Calculations on FrAuS [Cmcm] with HSE06 yield a calculated band gap of 2.28 eV.